crystal; symmetry; method; remark; electron effective mass m* [mₑ]
Sn₃N₄; P31c; GGA-PBEsol; doubtful: the gap is so narrow that the bands may be inverted; 0.09